First-principles data

Si(111):H (1 H per topmost Si), ordered monolayer of the alkyne C20H38 (Si-H* + R-C≡CH → Si-CH=CHR*, R = octadecyl)
functional: r2SCAN+rVV10 on rev-vdW-DF2 geometries
remark: this kind of calculation missed its lab check
packing density with the lowest energy per molecule (out of 3.13, 3.91 and 5.21): 3.91 molecules/nm²

Cu at the Ir/TiN coincidence phase boundary with (111) planes facing each other and N-terminated TiN, 1 solute per 1.02 nm², 16:13 surface unit cell match, twist angle 13.9°, TiN strain 0.8% and 0.8%
functional: RPBE
remark: the same calculation in r2SCAN missed its lab check; an idealized interface, with no sites tried inside the TiN
Rice-Wang change in the work of separation per solute atom (negative if embrittling) (solute on the TiN fracture surface): 0.43 eV

gas-phase reaction Nb(OEt)5 → Nb(OEt)4 + OEt
functional: a collision-limit estimate on r2SCAN-D4//PBE0-D3(BJ)
remark: not checked against measurements
log10 of an upper bound on the high-pressure rate constant in s⁻¹ (200 °C): -19.9
log10 of an upper bound on the high-pressure rate constant in s⁻¹ (300 °C): -12.7
log10 of an upper bound on the high-pressure rate constant in s⁻¹ (400 °C): -7.7

clean copper (111) surface, reaction toluidine → C7H8N* + H* (by C-H scission; toluidine = p-toluidine), supercell area of 0.88 nm²
functional: r2SCAN+rVV10
remark: this method missed its lab check on barriers
activation barrier (from the adsorbed state): 1.32 eV
transition-state energy (relative to the separated reactants): -0.01 eV

polar orthorhombic (Pca21) Hf0.5Zr0.5O2 with Gd on 6.25% of the cation sites and compensating vacancies on 1.56% of the O sites, (001) film at +3% biaxial strain, one quasi-random Hf15Zr15Gd2O63 cell
functional: r2SCAN+rVV10
effective coordination number of Gd: 6.4
mean bond length of Gd: 2.320 Å
effective coordination number of Hf: 6.4
mean bond length of Hf: 2.142 Å
effective coordination number of Zr: 6.2
mean bond length of Zr: 2.150 Å

gas-phase reaction NbH3Cp2 → NbH3Cp + Cp
functional: a collision-limit estimate on ωB97M(2)//PBE0-D3(BJ) with Lindemann falloff
remark: not checked against measurements
log10 of an upper bound on the rate constant in s⁻¹ (300 °C, in 100 Pa of N2): -23.0

polar tetragonal (P4mm) PbTiO<sub>3</sub>(001) slab between the (001) faces of two short-circuited platinum electrodes, 21 cation planes thick, ending in TiO2, fcc Pt strained to fit the film, abrupt single-domain model, at the interface that the polarization points toward
functional: r2SCAN+rVV10
remark: not checked against measurements
distance from the film's outermost cations to the electrode's first plane: 2.05 Å
buckling of the electrode's first plane: 0.00 Å
Bader charge of the nearer half of the electrode: -2.04 e/nm²
mean Bader charge of the film's outermost O: -1.19 e
greatest height of the film's O beyond its outermost cations: -0.41 Å

H2 adsorbed on Ni/Si-terminated NiSi(010) (axes b < a < c)
functional: detailed balance with unit sticking on r2SCAN+rVV10//rev-vdW-DF2
remark: the same calculation in rev-vdW-DF2 missed its lab check on binding energies
log10 of the desorption rate constant in s⁻¹ (200 °C): 13.1
log10 of the desorption rate constant in s⁻¹ (300 °C): 13.4
log10 of the desorption rate constant in s⁻¹ (400 °C): 13.5

CuCl<sub>2</sub> (001), reaction Cu* + 2 Cl* + HBr(g) → Cu vacancy + CuClBr(g) + HCl(g) at a top Cu atom (originally bonded to 4 Cl), cell area 1.67 nm²
functional: HSE06-D3(BJ)//r2SCAN+rVV10
remark: r2SCAN+rVV10 missed its lab check on which materials etch; a lower magnetic state may exist; its electronic state is in doubt
overall reaction energy per atom removed: 3.49 eV

the reaction Ru(EtCp)2(g) + Al(CH3)3(g) → RuAl(s) + 2.12 cyclo[C(CHCH3)CHCHCHCH](g) + 7/10 H2(g) + 2.16 CH4(g)
functional: rev-vdW-DF2
remark: this method missed its lab check, putting depositions too far uphill
electronic reaction energy: 0.16 eV
reaction free energy with each gas at 1 bar (200 °C): -1.94 eV
reaction free energy with each gas at 1 bar (300 °C): -2.33 eV
reaction free energy with each gas at 1 bar (400 °C): -2.71 eV

zinc-blende GaAs in F-43m, Te on As's site, charge +1, no free-carrier scattering
functional: PBEsol (partly with r2SCAN force constants) + T-matrix and Boltzmann transport
remark: the same calculation in r2SCAN missed its lab check on dopants that give free carriers; the defect's scattering is probably a little low
lattice thermal conductivity at 300 K (1e17 defects/cm³): 35.9 W/(m K)
lattice thermal conductivity at 300 K (1e18 defects/cm³): 35.8 W/(m K)
lattice thermal conductivity at 300 K (1e19 defects/cm³): 34.4 W/(m K)
lattice thermal conductivity at 300 K (1e20 defects/cm³): 27.2 W/(m K)
lattice thermal conductivity at 300 K (1e21 defects/cm³): 14.3 W/(m K)

bare W(110), surface W atom (bonded to 10 W, and to S of the adsorbate; level with the adsorbate-free surface's top heavy atom) beside reacted MeSO3H (split into CH3O2S (on W) and OH (on W)), coverage 0.88 per nm²
functional: r2SCAN ΔSCF on r2SCAN+rVV10 geometries
remark: its lab check passed, but had no case like this; other products may be lower
core-level W 4f7/2 binding energy (from the Fermi level, calibrated to one measured line): 30.89 eV
core-level W 4f7/2 binding-energy shift (relative to the substrate's own line): -0.50 eV
initial-state part of the W 4f7/2 shift (relative to the substrate's own line): -0.39 eV
final-state (screening) part of the W 4f7/2 shift (relative to the substrate's own line): -0.11 eV

wurtzite AlN with an In cation site fraction of 8.33% and every dopant column along c fully occupied, Al<sub>44</sub>In<sub>4</sub>N<sub>48</sub> periodic cell, no epitaxial constraint, relaxed lattice
functional: r2SCAN+rVV10
remark: this method missed its lab check
optical permittivity perpendicular to c: 4.39
optical permittivity along c: 4.59

a shorted capacitor of wurtzite Al0.67Sc0.33N (0001) between Ta(110) electrodes, 8 cation planes thick, ordered alloy with zigzag chains of the rarer cation, bcc Ta strained to fit the film, single domain
functional: TASK on r2SCAN+rVV10 geometries
remark: the same calculation in HSE06 missed its lab check; the electrode is strained by up to 5.2%; an interface reacted
electron barrier (interface that the polarization points away from): 1.15 eV
electron barrier (interface that the polarization points toward): 1.30 eV
hole barrier (interface that the polarization points away from): 2.81 eV
hole barrier (interface that the polarization points toward): 2.65 eV

gaseous MoCl5(NHtBu), name: (tert-butylamido)pentachloromolybdenum
functional: r2SCAN-D4//ωB97X-D3(BJ)
remark: not checked against measurements; the neutral has a lower form
vertical ionization energy: 9.39 eV
vertical electron affinity: 3.51 eV
adiabatic electron affinity (the anion is in loosely held pieces): 4.51 eV

H-terminated Si(100)-(2×1) (one H per dimer atom) vs. a-SiO<sub>2</sub> (4.1 OH/nm²), initial uptake of methoxo(methyl)bis(methylcyclopentadienyl)hafnium with no inhibitor, precursor gas at 10 Pa
functional: transition-state theory on r2SCAN+rVV10 (no better than guessing on published processes)
remark: this method missed its lab check on sticking probabilities; first steps on ideal surfaces, not a film's selectivity; one patch of a glass that a learned potential made; the reference surface relaxed to a lower form; the slab has a lower form; this approach missed its lab check on selectivity; uptake on H-terminated Si may be too low
log10 of the uptake rate on H-terminated Si over that on SiO2 (150 °C): -14.6
log10 of the uptake rate on H-terminated Si over that on SiO2 (250 °C): -12.1
log10 of the uptake rate on H-terminated Si over that on SiO2 (350 °C): -9.9